RuCo2NiAl4 (C2), Ir_Ru center, 1 of 4 replaced / GGA-PBEsol / density of states within about 0.4 eV of the Fermi level: 0.411 states/eV per atom / spin polarisation near the Fermi level: -0.67 % / net spin moment of the cell: 0.120 μB / largest spin moment on one atom: 0.160 μB
TaVMoC2 (R3m) / HSEsol / density of states within about 0.4 eV of the Fermi level: 0.478 states/eV per atom
HfTaC2 (P3m1), Mn_Hf center (site 1 of 3), 1 of 9 replaced / mBEEF (remark: doubtful: the run may have ended in a false, metastable or unconverged electronic or spin state) / density of states within about 0.4 eV of the Fermi level: 0.277 states/eV per atom / spin polarisation near the Fermi level: 1.98 % / net spin moment of the cell: 0.211 μB / largest spin moment on one atom: 0.125 μB
Ir3Co5 (I4/mmm), neutral Ir-on-Co antisite (next to 6 Co and 6 Ir), 32-atom cell / r²SCAN / density of states within about 0.4 eV of the Fermi level: 1.060 states/eV per atom / spin polarisation near the Fermi level: -39.28 % / net spin moment of the cell: 46.09 μB / largest spin moment on one atom: 2.100 μB
WSTe (F-43m), As_S center, 1 of 16 replaced / r²SCAN (remark: doubtful: the cells may differ in a second way, such as a distortion that only some of them made, so their differences needn't come from the stated change) / density of states within about 0.4 eV of the Fermi level: 0.554 states/eV per atom
La12In3Ga (P4/mmm), Hf substituting for La (site 3 of 5), 1 in 24 / r2SCAN+SOC / density of states within about 0.4 eV of the Fermi level: 1.105 states/eV per atom
In6Se3S2 (C2/m), v_Se^0 center (6-fold site), 33 atoms per supercell / MS-PBEl / density of states within about 0.4 eV of the Fermi level: 0.316 states/eV per atom
Ti7Al6 (R-3m), v_Ti^0 center (14-fold site), 52 atoms per supercell / r²SCAN / density of states within about 0.4 eV of the Fermi level: 0.795 states/eV per atom
Ti5V3C4 (Cm), Va_Ti^0 center (site 4 of 5), 36 atoms per supercell / optB88-vdW / density of states within about 0.4 eV of the Fermi level: 0.818 states/eV per atom
Hf6MnSn2 (P-62m), Ga substituting for Sn, 1 in 6 / TM / density of states within about 0.4 eV of the Fermi level: 0.868 states/eV per atom
TaTi2C3 (P-3m1), N_C center (next to 3 Ta and 3 Ti), 1 of 12 replaced / r2SCAN+SOC / density of states within about 0.4 eV of the Fermi level: 0.254 states/eV per atom
MoPt6Ni5 (Cmmm) / r2SCAN+rVV10 / density of states within about 0.4 eV of the Fermi level: 0.947 states/eV per atom / spin polarisation near the Fermi level: -43.31 % / largest spin moment on one atom: 0.879 μB
Zr4SnSe5Te5 (P3m1), As substituting for Te (site 5 of 5), 1 in 15 / SOGGA11 / density of states within about 0.4 eV of the Fermi level: 0.256 states/eV per atom
ZrMnP (Pnma), Hf substituting for Zr, 12.5% Hf / OFR2 / density of states within about 0.4 eV of the Fermi level: 0.417 states/eV per atom / spin polarisation near the Fermi level: -22.32 % / net spin moment of the cell: 15.68 μB / largest spin moment on one atom: 2.113 μB
Sc5Ru4Ga (P4/mmm), v_Sc^0 center (site 3 of 3), 40 atoms per supercell / GGA-PBEsol / density of states within about 0.4 eV of the Fermi level: 0.756 states/eV per atom
YAuAgAl (F-43m) / HSE / density of states within about 0.4 eV of the Fermi level: 0.293 states/eV per atom
Ca2Pd9Sb4 (P-3m1), Pd_i^0 center, 45 atoms per supercell / r2SCAN+SOC / density of states within about 0.4 eV of the Fermi level: 0.458 states/eV per atom
Ag2Al (P-62m) / LDA / density of states within about 0.4 eV of the Fermi level: 0.264 states/eV per atom
Ti2VSi2 (P4/mbm) / mBEEF / density of states within about 0.4 eV of the Fermi level: 0.577 states/eV per atom
TiMoSi3C5 (P3m1), Nb substituting for Ti, 1 in 4 / SG4 / density of states within about 0.4 eV of the Fermi level: 0.360 states/eV per atom
MgZr3Pt2PdIn2 (Cm), Zr_i^0 center, 27 atoms per supercell / EV93 / density of states within about 0.4 eV of the Fermi level: 0.566 states/eV per atom
Nb2Cr3Fe (R-3m) / HSE / density of states within about 0.4 eV of the Fermi level: 0.382 states/eV per atom / spin polarisation near the Fermi level: 18.30 % / largest spin moment on one atom: 3.042 μB
dinickel boride (Ni2B) (I4/mcm), Sc_Ni center, 1 of 16 replaced / r²SCAN / density of states within about 0.4 eV of the Fermi level: 0.535 states/eV per atom
MgZnGa (P-6m2), Ag_Zn center, 1 of 12 replaced / HISS / density of states within about 0.4 eV of the Fermi level: 0.248 states/eV per atom